First-principles data

compound	system	theory	remark	shortest H_ads–F_surf bond distance [angstrom]
atomic H adsorbed on fluorinated rutile GeO2(110), with 5.6 terminal F and 5.6 bridging F per nm²	coverage 0.93 per nm²	r²SCAN+rVV10	a self-trapped state could be lower; the gap nearly closes, so it's sensitive to the cell and method	1.03